Computed values

Within LDA, a sheet of Hf3SnS4Se4 (remark: doubtful: it includes the strain energy of another functional's geometry) is found to have an energy of mixing from HfSSe and SnSSe as such sheets of 35.07 meV/atom.